Calculations on La16TcO16Se3S8 (Cm) with DFT-r2SCAN yield a net moment of 0.00 μB/atom.

Calculations on MoFeB (Pnma) with DFT-r2SCAN yield an energy of formation of -0.33 eV/atom.

With DFT-HSE06, we obtain for SnSiO4 (Cmcm) a calculated band gap of 3.69 eV.

With DFT-r2SCAN, we obtain for a Li_{i} center in W5N6 (P63/mcm) a binding energy of one added Li atom of 1.05 eV, a voltage for one added Li atom of 1.05 V, a volume that one added Li atom takes up of 2.1 Å³ and a change of the cell's net moment with one Li atom added of 0.00 μB.